First-principles data

compound  space group  method  result  experimental value
tetragonal LaPd2GaSi (lanthanum palladium gallium silicide)  P4/nmm, no. 129  r2SCAN  unscreened free-electron (Drude) plasma energy 4.76 eV; lowest principal unscreened plasma frequency 3.77 eV; energy of the lowest plasmon mode 13.77 eV; LSPR quality factor −ε′/ε″ (λ = 633 nm) 0.34; opaque-surface solar absorptance α_sol 37 %; daylight transmittance of a 10 nm film 37 %  -
tetragonal Ti2MoRu intermetallic  P4/mmm, no. 123  r2SCAN  unscreened free-electron (Drude) plasma energy 6.90 eV; lowest principal unscreened plasma frequency 6.64 eV; energy of the lowest plasmon mode 11.08 eV; opaque-surface solar absorptance α_sol 36 %; daylight transmittance of a 10 nm film 15 %; spectral width of the indefinite-permittivity range 0.00 eV  -
orthorhombic Sr2AgSn3 intermetallic  Pmm2, no. 25  r2SCAN  unscreened free-electron (Drude) plasma energy 2.89 eV; lowest principal unscreened plasma frequency 2.16 eV; energy of the lowest plasmon mode 11.08 eV; opaque-surface solar absorptance α_sol 53 %; daylight transmittance of a 10 nm film 24 %; spectral width of the indefinite-permittivity range 0.00 eV  -
rutile-type ruthenium(IV) oxide  -  r2SCAN  unscreened free-electron (Drude) plasma energy 2.82 eV; energy of the lowest plasmon mode 10.51 eV; LSPR quality factor −ε′/ε″ (λ = 633 nm) 0.07; opaque-surface solar absorptance α_sol 57 %; daylight transmittance of a 10 nm film 54 %; spectral width of the indefinite-permittivity range 0.00 eV  plasma energy = 5.22 eV (Drude term of Drude-Lorentz fit, bulk)